{"formula": "thermal (plasma-free) ALD of Rh on Rh(100), Rh(acac)(CO)2 + N2H4 chemistry", "case": "doses: 10 Pa for 2 s then 100 Pa for 10 s, with 5 s purges, acac: acetylacetonate", "xc": "a mean-field microkinetic model on rev-vdW-DF2 (worse than guessing on published processes)", "remark": "this model missed its lab check; the model has no sink for the precursor's carbon, so any that stays limits growth; saturation is unsure, as dense layers rebuild the surface; self-limited growth, with solid C favoured", "net Rh growth per cycle (400 °C) [atoms/nm²]": 1.4}
{"formula": "N* on Cu(110)", "case": "most favorable site, 1.8 N atoms nm⁻²", "xc": "rev-vdW-DF2", "largest displacement of a host atom [Å]": 0.33, "strain energy of the host lattice [eV]": 0.46}
{"formula": "0.25 ML O(hcp)/Ru(0001)-(2×2)", "case": "C atom (bonded to 3 H and N; C-N 1.47 Å; one of 3 alike) of intact adsorbed SiH2(NMe2)2, coverage = 0.99/nm2", "xc": "PBEsol ΔSCF on r²SCAN+rVV10 geometries", "remark": "not checked against measurements; at best metastable, as a reacted form is lower; a bond of the surface opens", "core-level C 1s binding-energy shift (relative to C bonded to 3 H and N in gaseous SiH2(NMe2)2, after adding the adsorbate-free surface's work function) [eV]": -1.18}
{"formula": "rhombohedral yttrium oxyfluoride", "case": "substitutional Au on the Y site", "xc": "DD-RSH-CAM", "remark": "spin-orbit coupling matters here, and is left out; less sure for a partly filled d or f shell; the host's gap may be too wide", "transition level above valence band (0/-1) [eV]": 3.88, "transition level below conduction band (0/-1) [eV]": 4.64, "transition level above valence band (-1/-2) [eV]": 4.32, "transition level below conduction band (-1/-2) [eV]": 4.20, "transition level above valence band (-2/-4) [eV]": 6.60, "transition level below conduction band (-2/-4) [eV]": 1.92}